crystal  system  theory  remark  result
(110) face of bare molybdenum  ordered monolayer of the alcohol C8H18O (R-OH → RO* + ½ H2, R = octyl), coverage 4.09 molecules nm⁻², 2 per surface cell  r2SCAN+rVV10 on rev-vdW-DF2 geometries  not checked against measurements  reaction energy per molecule (from the uncoated surface and the gas, negative if favourable) -2.39 eV; work function of the uncoated surface 4.77 eV
non-crystalline HfO2 with 6.7 F atoms per square nanometre  ligand transfer F* + Sn(acac)2 → acac* + SnF(acac), which hands acac to a top Hf atom (originally bonded to 5 F and 1 O), 1.19 nm^2 surface supercell  RPBE//r2SCAN+rVV10  r2SCAN+rVV10 missed its lab check on barriers; a higher saddle may lie on the way; a lower path may exist; one patch of a glass that a learned potential made; the saddle may be that of another motion; the surface is metastable, as it has a lower form  activation barrier (from the adsorbed state) 1.22 eV; transition-state energy (relative to the separated reactants) 0.91 eV; reverse barrier (from an intermediate) 0.37 eV
a 6-atom Nb cluster on bare wurtzite ZnO(10-10)  lowest form found, unreacted with the surface  DFT (PBEsol)  the same calculation in r2SCAN+rVV10 missed its lab check; a larger cell may hold a lower, longer shape; rests on an intact structure that is metastable against reacting with the surface  binding energy per atom against isolated adatoms (positive if bound) 2.04 eV; energy to detach one atom as an isolated adatom 2.98 eV; energy per atom relative to the bulk metal 1.74 eV; energy to split into adsorbed clusters of 3 and 3 atoms 1.44 eV
anatase TiO2 with 1 Dy for Ti and 1 F for O in 16 formula units  lowest arrangement found, stress-free, space group Pm  DD-PBE0 on r2SCAN+rVV10 geometries  not checked against measurements; functionals give different space groups; 4f levels left out  calculated band gap 3.61 eV